Within r2SCAN+rVV10, Ta$_2$MnS$_6$ (P$\bar{1}$, no. 2) is found to have a ΔH$_f$ of -1.05 eV/atom.
Pd$_{14}$ScTe (P4/mmm, no. 123) was studied in r²SCAN, where its bare plasma frequency ω$_{pl}$ equals 2.96 eV, its rms electron group velocity at E$_F$ equals 2.45 ×10⁵ m/s, its ρλ equals 15.7 ×10⁻¹⁶ Ω m², its minimum plasma energy ħω_p equals 2.77 eV, its ħω_p (max) equals 3.05 eV and its ρ × λ (best axis) equals 15.2 ×10⁻¹⁶ Ω m².
HgAg$_2$K$_2$Cl$_6$ (C2/m, no. 12) was studied in r2SCAN+rVV10, where its potassium 3p occupation number per atom equals 6.0, its occupied K 3p band centre relative to the VBM equals -12.32 eV, its silver 4d occupation number per atom equals 9.9, its occupied Ag 4d band centre relative to the VBM equals -1.75 eV, its mercury 5d occupation number per atom equals 9.9 and its occupied Hg 5d band centre relative to the VBM equals -6.05 eV.
EuRbP$_4$O$_{12}$ (P2$_1$/c, no. 14) was studied in r²SCAN, where its effective density of states in the valence band at room temperature equals 7.9e+20 cm⁻³, its spacing between the uppermost valence band and the next one of like spin equals 0.00 eV and its energy spacing ΔE between the α- and β-spin valence-band tops equals 0.20 eV.
Within r²SCAN, Rh$_2$ScSi$_3$ (I4/mmm, no. 139) is found to have an imaginary part of the interband dielectric function at 3 eV of 12 and an imaginary part of the interband dielectric function at 5 eV of 9.4.
Within r²SCAN, AlRu$_3$Sc$_4$ (R$\bar{3}$m, no. 166) is found to have a mean interband ε″ (800–2500 nm) of 45.
Sr2AgZn3Ge4 (P-4m2) was studied in r²SCAN (remark: metallic, and in good metals electrons carry most of the heat), where its K/G equals 1.98, its compressional wave velocity equals 4.19 km/s, its shear wave velocity equals 2.31 km/s, its mean acoustic wave velocity equals 2.57 km/s, its Debye temperature equals 279 K and its κ$_L$,min equals 0.65 W/mK.
Sc3RhZn3Ge2 (P-62m) was studied in r²SCAN, where its Sc 3d partial density of states at the Fermi level per eV per Sc atom equals 0.68, its Rh 4d partial density of states at the Fermi level per eV per Rh atom equals 0.39, its Zn 3d partial density of states at the Fermi level per eV per Zn atom equals 0.016, its Ge 4s partial density of states at the Fermi level per eV per Ge atom equals 0.008 and its Ge 4p partial density of states at the Fermi level per eV per Ge atom equals 0.25.